Simulation summary

## tin(IV) sulfide (No. 164), 1T phase, [0001] uniaxial tensile loading, remaining stresses relaxed to zero
r2SCAN+rVV10 results
remark: not checked against measurements
engineering tensile strain at the peak stress: 11.2 %

## cadmium(II) sulfide (No. 216), under uniaxial tension along [110], all other stress components relaxed
PBEsol results
remark: not checked against measurements
engineering tensile strain at the peak stress: 17.5 %

## zinc(II) sulfide (No. 216), under uniaxial tension along [111], all other stress components relaxed
RPBE results
remark: not checked against measurements
engineering tensile strain at the peak stress: 11.2 %

## cobalt aluminide (No. 221), under uniaxial tension along [100], all other stress components relaxed
r2SCAN results
remark: not checked against measurements; run without spin, though a magnetic state lies lower at the highest stress; in r2SCAN an instability sets in before the peak
engineering tensile strain at the peak stress: 62.5 %